DFT results

r²SCAN+rVV10 gives the etch step (*CH2)(*O)2SiF + HF(g) + H2O(g) → (*O)2SiF2 + *CH3 + H2O(g) (HF breaking the Si-C back bond, with H2O as the proton's relay; CH2 in place of one of the site's O neighbours) on α-cristobalite SiO2(101) with 4.9 ≡Si-OH per nm² (one OH per surface Si bearing it) (simulation cell with a 1.63 nm² cross-section parallel to the surface) a zero-point correction to the activation barrier from the adsorbed state of -0.08 eV, a ΔZPE of the transition state relative to the separated reactants of 0.11 eV, a zero-point contribution to E_coads of both molecules before reaction of 0.19 eV and a difference in zero-point vibrational energy between the separated products and the separated reactants of 0.13 eV.

r²SCAN+rVV10 gives the reaction Sn (second layer) + Si (top layer) → Sn (top layer) + Si (second layer) (direct exchange between the top two layers; the two bonded atoms swap places directly, with no adatom or vacancy to help) on clean silicon (001) 2×1 surface under an equibiaxial in-plane strain of −1.5% (cell cross-section 2.29 nm² parallel to the surface) (remark: a bare dimer is flat rather than buckled in some state; a structure isn't fully relaxed; its electronic state is in doubt) a ZPE correction to Ea of -0.04 eV.

r²SCAN+rVV10 gives the reaction PH2* + H* → PH* + H2(g) (elimination from an adsorbed fragment; the group's H leaves with the other site's H) at the two atoms of one dimer (Ge-PH2 and Ge-H) on otherwise H-terminated Si(001)-(2×1) (cell cross-section 2.36 nm² parallel to the surface) a ZPE correction to Ea of -0.12 eV.

r²SCAN+rVV10 predicts that the etch step *Hf + *OH + HBr(g) → *Hf-Br + H2O(g) (HBr turning OH into H2O) on aminated monoclinic HfO2(001), with 3.8 bridging NH2 and 3.8 bridging OH per nm² (1.06 nm² cell) (remark: the surface is metastable, as it has a lower form) has a zero-point correction to the activation barrier from the adsorbed state of -0.04 eV, a ΔZPE of the transition state relative to the separated reactants of 0.01 eV and a ZPVE correction to the adsorption energy before reaction of 0.05 eV.

r²SCAN+rVV10 predicts that the reaction SiH3CH3(g) → SiH2CH3* + H* (dissociative adsorption; SiH2CH3 goes to the P atom and H to the Si atom) at the two atoms of one dimer (bare Si and bare P) on unpassivated, adsorbate-free Si(001) surface, 2×1 (cell cross-section 2.36 nm² parallel to the surface) has a zero-point energy correction to the activation energy from the adsorbed state of -0.01 eV, a ZPE(TS) − ZPE(separated reactants) of 0.02 eV, a change in zero-point energy on adsorption, before reaction of 0.03 eV and a change in zero-point energy from the separated reactants to the product of 0.05 eV.

r²SCAN+rVV10 predicts that the reaction SiH3CH3(g) → SiH3* + CH3* (dissociative adsorption) at two neighbouring top atoms (bare Si and bare Si) on otherwise H-saturated Si(111) (cell cross-section 1.15 nm² parallel to the surface) has a zero-point energy correction to the activation energy from the adsorbed state of -0.01 eV, a ZPE(TS) − ZPE(separated reactants) of 0.00 eV, a change in zero-point energy on adsorption, before reaction of 0.01 eV and a change in zero-point energy from the separated reactants to the product of 0.03 eV.

r²SCAN+rVV10 gives the reaction Sb(CH3)3(g) → Sb(CH3)2* + CH3* (dissociative adsorption) at two bonded surface atoms (bare Ge and bare Ge) on otherwise H-covered Ge(110) (1.36 nm² cell) a zero-point energy correction to the activation energy from the adsorbed state of -0.04 eV, a ZPE(TS) − ZPE(separated reactants) of -0.01 eV, a change in zero-point energy on adsorption, before reaction of 0.03 eV and a change in zero-point energy from the separated reactants to the product of 0.02 eV.

r²SCAN+rVV10 gives the reaction O-H* + GaEt3 → O-GaEt2* + C2H6 (first ligand exchange) on (0001)-oriented α-Al2O3 with a hydroxylated surface, 15.3 bridge-bonded OH per nm² (cell cross-section 1.37 nm² parallel to the surface) a zero-point energy correction to the activation energy from the adsorbed state of -0.05 eV, a ZPE(TS) − ZPE(separated reactants) of -0.05 eV, a change in zero-point energy on adsorption, before reaction of 0.01 eV and a zero-point vibrational contribution to the energy of reaction, from isolated reactants to isolated products of 0.00 eV.

r²SCAN+rVV10 gives the etch step *CuCl + *Cl → CuCl2(g) (the Cu is an adatom, and takes Cl from the terrace) on Cl-covered Cu(111) (1.1 Cl atoms per nm² on the terrace) (simulation cell with a 0.88 nm² cross-section parallel to the surface) (remark: the saddle may be that of another motion) a ZPVE correction to the reaction barrier of -0.01 eV.

r²SCAN+rVV10 predicts that the reaction Pt(MeCp)Me3 → Pt(MeCp)Me2* + Me* (dissociative adsorption) on pristine Ru(0001) surface (cell cross-section 1.01 nm² parallel to the surface) has a zero-point energy correction to the activation energy from the adsorbed state of -0.08 eV, a ZPE(TS) − ZPE(separated reactants) of -0.11 eV and a change in zero-point energy on adsorption, before reaction of -0.03 eV.

r²SCAN+rVV10 gives the reaction H* + H* → H2(g) (recombinative desorption) at the two atoms of one dimer (Si-H and Si-H) on otherwise clean Si(001)-2×1 with one Sb atom occupying the closest equivalent top site that is not bonded to the site (cell cross-section 2.36 nm² parallel to the surface) a ZPE correction to Ea of -0.10 eV and a ΔZPE of reaction (to separated products) of -0.16 eV.

r²SCAN+rVV10 predicts that the etch step *ZrF + HF(g) → *ZrF-F + H (on 1 O) (HF splitting its H-F bond; once the site has reacted with 1 HF) on ZrO2(-111) (monoclinic phase, bare surface) (simulation cell with a 1.33 nm² cross-section parallel to the surface) (remark: the saddle covers only a later part of the step) has a change in activation energy on including zero-point energy, with the barrier taken from the path's initial configuration of -0.01 eV and a ΔZPE of the transition state relative to the separated reactants of 0.11 eV.